First-principles data

Q: What does AM05 give for trigonal Mn9Cu3CN2 (P-3m1) (remark: doubtful: it includes the strain energy of another functional's geometry)?
A: The enthalpy of mixing ΔH_mix from the Pm-3m end members Mn3CuN and Mn3CuC is -3.258 meV/atom.